DFT results

When the reaction SiH2F* → SiHF* + H* on Mo(111) is calculated with r2SCAN+rVV10//rev-vdW-DF2 (remark: not checked against measurements), the energy change of the surface reaction, each species adsorbed on its own is -0.15 eV.

When the reaction CH2C(CH)O* + O* → CH2C(C)O* + OH* on the Ru(10-11) surface is calculated with RPBE//rev-vdW-DF2 (remark: not checked against measurements), the energy change of the surface reaction, each species adsorbed on its own is 0.22 eV.